Calculated properties

According to r2SCAN, NbGa (space group Cmcm, no. 63) has a density of electronic states at εF of 0.24 per eV per atom.

At the r2SCAN level, ZrPd15In4 (space group P4/mmm, no. 123) shows a reflectance at 450 nm of 59 %, a reflectance at 550 nm of 64 %, a reflectance at 633 nm of 66 % and a reflectance at 650 nm of 65 %.

At the r2SCAN level, Ca5In2Si2 (space group Cmce, no. 64) shows a C_abs/V of a small sphere in water (400–700 nm) of 18 μm²/μm³ and a C_abs/V of a small sphere in water (700–1350 nm) of 7.4 μm²/μm³.

According to r2SCAN, KMoSbO6 (space group Ima2, no. 46) has a ΔE_hull of 0.0 meV atom⁻¹, an E_coh per atom of 4.85 eV atom⁻¹, a calculated density of 4.19 g cm⁻³ and an energy of formation including the spin-orbit interaction of -1.952 eV atom⁻¹.

According to r2SCAN, Mg4Pd5Al (space group P4/mmm, no. 123) has a formation energy per atom of -0.77 eV atom⁻¹.

According to r2SCAN+rVV10, KNa3Th2Te6 (space group C2/m, no. 12) has a minimum Th–Te interatomic distance of 2.98 Å, a minimum Na–Te interatomic distance of 3.15 Å and a minimum K–Te interatomic distance of 3.39 Å.

According to r2SCAN, SrPt2Ge (space group Pnma, no. 62) has an unscreened Drude plasma energy of 3.61 eV, a lowest principal unscreened plasma frequency of 2.99 eV, an energy of the lowest plasmon mode of 13.14 eV, a solar energy absorption of an opaque layer of 49 %, a T_vis of a 10 nm film of 26 % and a spectral extent of optical hyperbolicity of 0.00 eV.

According to r2SCAN, Sc2Pt2In3Ga (space group Cm, no. 8) has a product of resistivity and electron mean free path along the least favourable axis of 29.0 ×10⁻¹⁶ Ω m².

At the r2SCAN level, Na5Pr4Si4O16F (space group I-4, no. 82) shows a stiffness matrix element C11 of 140 GPa, a stiffness matrix element C12 of 83.0 GPa, a stiffness matrix element C13 of 68.1 GPa, a stiffness matrix element C33 of 148 GPa, a stiffness matrix element C44 of 48.4 GPa and a stiffness matrix element C66 of 33.4 GPa.

At the r2SCAN level, ordered Mg0.75Zn0.25S (space group P-43m, no. 215) shows a dE_g/dP of 69.1 meV/GPa, a calculated volume deformation potential of the band gap aV of -4.43 eV, a calculated volume deformation potential of the minimum direct band gap of -4.43 eV and a hydrostatic bulk modulus of 64.0 GPa.

According to r2SCAN+U, Ag4CoF7 (space group P-1, no. 2) has an elastic shear modulus of 11.8 GPa, a modulus of elasticity in tension of 32.7 GPa, a negative ratio of transverse to axial strain of 0.39, a calculated density of 6.24 g cm⁻³, a hydrostatic bulk modulus of 41.5 GPa and a universal anisotropy index A^U of 3.8.

According to r2SCAN+U, Li5Ni5Sn2O12 (space group C2, no. 5) has a calculated minimum direct band gap of 0.71 eV and a calculated band gap including spin-orbit coupling of 0.71 eV.